| Formula | Space group | lab value | Method | Calculated electronic band gap [eV] |
|---|---|---|---|---|
| Br3GaRb | R-3, no. 148 | - | r2SCAN+rVV10 | 3.18 |
| AlAuO2 | I-4m2, no. 119 | - | vdW-DF-cx | 1.02 |
| GeO3Pb | R-3, no. 148 | GeO3Pb (phase not stated): optical gap 3.94 eV (powder, nanostructure, flower-like microstructures of nanorods 100-300 nm wide, optical absorption edge) | HSE06 hybrid DFT | 4.39 |
| SrTaO3F | Cmc21 | - | r2SCAN meta-GGA | 4.40 |
| Pb3SnTe4 | R-3m, no. 166 | - | r2SCAN+rVV10 | 0.75 |
| RbLuF4 | Cmcm | - | PBE0 | 8.96 |
| Ba5C12N12O12Sr | P-1, no. 2 | - | HSE06 hybrid DFT | 6.03 |
| Au3ScCl6 | P312 | - | HSE06 hybrid DFT | 2.53 |
| CsCuO2 | Cmcm, no. 63 | - | HSE06 hybrid DFT | 3.02 |
| As3Ca3Ga | Pnma, no. 62 | - | G0W0 with spin-orbit coupling | 1.27 |
| KBCl4 | I41/a | - | r2SCAN+rVV10 | 5.95 |
| As2CdTe5Tl2 | P3m1, no. 156 | - | r2SCANh | 0.56 |
| BeCaO4Si | I-4, no. 82 | - | HSE06 hybrid DFT | 7.37 |
| NPtSr | P4/mmm, no. 123 | - | GGA-PBE | 0.00 |
| GeS2-II | - | GeS2 (phase not stated): band gap 3.4 eV | HSE06 hybrid DFT | 3.62 |
| LiSn4Se8 | F-43m | - | r2SCAN+rVV10 | 0.00 |